Calculated properties

Crystal & Case & Theory & Remark & Decades of uptake selectivity, TiN(100) over HfO₂, at 150 °C & Decades of uptake selectivity, TiN(100) over HfO₂, at 250 °C & Decades of uptake selectivity, TiN(100) over HfO₂, at 350 °C \\
\hline
bare TiN(100) versus amorphous HfO2 with 6.7 OH per nm² & initial uptake of tetrakis(dimethylamido)hafnium after the inhibitor butylphosphonic acid (100 Pa; a full layer wherever it stays), precursor at 10 Pa & transition-state theory on optB88-vdW//r2SCAN+rVV10 (no better than guessing on published processes) & r2SCAN+rVV10 missed its lab check on sticking probabilities; first steps on ideal surfaces, not a film's selectivity; one patch of a glass that a learned potential made; this approach missed its lab check on selectivity; uptake on HfO2 is rough; uptake on TiN(100) may be too low & -79.7 & -64.4 & -54.0 \\